Formula; Space group; Theory; Remark; Enthalpy of formation [eV per atom]
YAgHfS4; Imma; PET-OMAD-S+D3(BJ) (machine-learned potential); -; -1.57
K2SnH6; P-3m1; r2SCAN+SOC; -; -0.06
B5N2PAs2; R3m; GGA-PBEsol; -; -0.06
calcite-type ScBO3; -; GGA-PBEsol; -; -3.11
InGa2S2; R3m; PET-OMat-S (machine-learned potential); -; -0.34
Si2Te3S; Cm; rVV10; -; -0.13
ZrWGe2Si2; P4mm; rev-vdW-DF2; doubtful: it includes the strain energy of another functional's geometry; -0.18
Si3Te4; R-3m; HSE; doubtful: it includes the strain energy of another functional's geometry; 0.11
NbMoNi4Si6; Pm; r²SCAN; -; -0.31
Mg2SnGeO6; R3; GGA-PBEsol; -; -2.18
Ba3SrC8; C2; DFT-LDA; -; 0.20
La2Fe2AlSiC; Cm; HSE; -; -0.11